Computed values

single gas-phase pair of neutral Y and I atoms, lowest electronic state found by scalar-relativistic r2SCAN → highest occupied orbital energy (0.35 Å apart) -4.54 eV, highest occupied orbital energy (0.4 Å apart) -3.98 eV, highest occupied orbital energy (0.45 Å apart) -4.03 eV, highest occupied orbital energy (0.5 Å apart) -4.54 eV, highest occupied orbital energy (0.6 Å apart) -4.51 eV, highest occupied orbital energy (0.7 Å apart) -3.85 eV
amorphous SiO$_2$ surface with an OH density of 4.1 nm⁻², tricarbonyl(trimethylenemethane)ruthenium adsorbed on a full inhibitor layer of butyl(dimethylamino)dimethylsilane (bound by SiMe2(nBu)(NMe2) + H* → SiC6H15* + C2H7N; 2.1 per nm²), 1.45 nm² cell, gas at 10 Pa by transition-state theory on rev-vdW-DF2//r2SCAN+rVV10 (remark: not checked against measurements; one patch of a glass that a learned potential made; the slab has a lower form; with estimated vibrations) → log10 of the equilibrium fractional coverage by the intact molecule, ignoring reactions (250 °C) -10.7
Si$_{32}$C$_{16}$O$_{48}$H$_{32}$ model of organosilicate glass (SiCOH) in which one bridge in four is CH$_2$, one Kr atom by PBE0-D3(BJ) on r2SCAN+rVV10 geometries (remark: not checked against measurements; the glass is a bond-switching model) → solution energy at the lowest site (from the free gas, negative if bound, median over 5 cells) -0.31 eV
O at the asymmetric 70° grain boundary (10 -6 -4 1)/(8 -6 -2 -9) in hcp Ru, lowest arrangement found, 7.94 solute atoms per nm² by r²SCAN (remark: the solute changed the boundary's structure) → shortest O-Ru distance 1.98 Å, mean Bader charge of the O solute atoms -0.97 e, mean Voronoi volume of the O solute atoms 11.7 Å³
F⁻ formation from gaseous InF(NH$_2$) by electron-induced ion-pair dissociation, leaving In(NH$_2$)⁺ by PBE0-D3(BJ)//ωB97X-D3(BJ) (remark: not checked against measurements) → thermochemical threshold energy at 0 K 7.70 eV
Au in #225, Pt solute–vacancy exchange jump into a neighboring Au site, 2.92 Å jump with fractional vector 0, 0.5, 0.5 by RPBE + a wind-force scattering model (remark: the same calculation in r2SCAN missed its lab check) → electron-wind coefficient K, the wind's effective charge times the resistivity (negative if pushed along the electron flow) (current along the jump) -149 μΩ cm
unsupported w-ZnO(11$\bar{2}$0) film (P6_3mc, 10 cation layers), at +2% biaxial strain, bare by r2SCAN+rVV10 (remark: not checked against measurements) → in-plane stress along the cell's 5.30 Å edge (of the equally strained bulk crystal, positive if tensile) 4.19 GPa, in-plane stress perpendicular to the cell's 5.30 Å edge (of the equally strained bulk crystal, positive if tensile) 3.72 GPa, in-plane shear stress magnitude along the cell's 5.30 Å edge (of the equally strained bulk crystal) 0.00 GPa, surface stress along the cell's 5.30 Å edge (positive if tensile) -1.07 N/m, surface stress perpendicular to the cell's 5.30 Å edge (positive if tensile) -0.69 N/m, magnitude of the shear surface stress along the cell's 5.30 Å edge 0.01 N/m
aqueous cleavage of the Si-O bond of Si(OSiH3)2(CH3)-OSiH3 (a cluster model of a low-k organosilicate) by HF with acetic acid, 3 further explicit waters, etchant at 1 mol/L, its parts already together, associative path by PBE0-D3(BJ)/SMD//B3LYP-D4 (remark: this method missed its lab check) → Gibbs energy of the reactant complex relative to the separated reactants (25 °C) 30.5 kJ/mol, Gibbs energy of the first transition state relative to the separated reactants (Si-F forms and 2 H transfers, 25 °C) 76.7 kJ/mol, Gibbs energy of the first intermediate relative to the separated reactants (adduct, 25 °C) 69.6 kJ/mol, Gibbs energy of the second transition state relative to the separated reactants (H transfer, 25 °C) 68.5 kJ/mol, Gibbs energy of the second intermediate relative to the separated reactants (adduct, 25 °C) 58.8 kJ/mol, Gibbs energy of the product complex relative to the separated reactants (25 °C) 25.1 kJ/mol
bare Cu(111), full inhibitor layer of butyltrihydroxysilane (bound by Si(nBu)(OH)3 → SiC4H11O3* + ½ H2), 1.48 nm² cell, 5.4 molecules per nm² by optB88-vdW//r2SCAN+rVV10 (remark: r2SCAN+rVV10 missed its lab check on layers' densities and losses) → mean reaction energy per molecule -1.31 eV, reaction energy of putting back the most weakly held molecule -1.78 eV
amorphous ternary oxide containing indium and zinc in a mole ratio of 1 to 2, In atom (bonded to 5 O; 3.88 Å from the defect) at an O vacancy (charge +2; the missing O was bonded to 3 In and 1 Zn; nearest metals In at 2.3 Å, Zn at 2.5 Å, In at 2.7 Å, In at 3.2 Å and In at 3.3 Å) by HSE06 on r2SCAN geometries (remark: such values missed their lab check, which had only other elements; a learned potential made the glass) → quadrupole coupling C_Q of ¹¹⁵In 181 MHz
amorphous InGaZnO4, O atom (neighbours In at 2.11 Å (which has 5 O), In at 2.12 Å (5 O), In at 2.13 Å (5 O); 2.81 Å from the defect) at an O vacancy (charge 0; the missing O was bonded to 1 In, 1 Ga and 1 Zn; nearest metals Ga at 1.7 Å, Zn at 1.8 Å, In at 2.4 Å, Zn at 3.2 Å and In at 3.4 Å) by r2SCAN with a full core hole (remark: such values missed their lab check; a learned potential made the glass) → shift of the onset of the O K-edge absorption (relative to the same atom without the defect) 0.02 eV, shift of the centroid of the O K-edge absorption (relative to the same atom without the defect) 0.03 eV
(2×1)-reconstructed Ge(100) surface with each dimer capped by one OH and one H and all OH on the same side of the row, band of the Hf-N stretch of N bonded to two C and Hf (mixed with the skeletal bend at CH2 bonded to C and N; the 3rd highest in wavenumber of 3 such; one mode per cell) at the reacting site after the step O-H* + Hf(NEtMe)4 → O-Hf(NEtMe)3* + HNEtMe, 1.3 nm² cell by GGA-PBEsol (remark: the product may have lower forms) → mean length of the stretching bonds 2.093 Å
GaSb-I, germanium at the gallium position, with the pure elements as reservoirs by rev-vdW-DF2 with HSE06 band edges (remark: an unsure finite-size correction; not checked against measurements) → formation energy with Fermi level in mid gap 0.86 eV, most stable charge with Fermi level in mid gap 1 e
CH2CHC adsorbed on Ni(111) by rev-vdW-DF2 → net Bader charge on the adsorbate -0.49 e, work function change on adsorption (one adsorbate per 0.85 nm²) -0.47 eV, highest harmonic wavenumber of the adsorbate 3045 cm-1
the aqueous cleavage of the Si-O bond of SiH(SiH3)2-OH (a cluster model of silicon) by HF2⁻, 3 further explicit waters, etchant at 1 mol/L, associative path by PBE0-D3(BJ)/SMD//B3LYP-D4 (remark: this method missed its lab check) → Gibbs energy barrier at 25 °C (largest rise from the reactants or any minimum reached first) 56.3 kJ/mol, log10 of the Eyring rate per bond in s⁻¹ (25 °C, 1 mol/L of etchant) 2.9
diamond cubic Si in Fd-3m, Pd on Si's site, charge -1, spin 1/2, about C1 symmetry, nucleus: Si with 4 Si at 2.35 to 2.36 Å, 5.97 Å from the atom with the most spin by DD-PBE0 on HSE06 geometries (remark: not the lowest state that a search found; the ground state is unsure; the isotropic part lacks core polarization) → isotropic ²⁹Si hyperfine coupling a -33.1 MHz, axial ²⁹Si hyperfine coupling b (A∥ = a + 2b) -4.20 MHz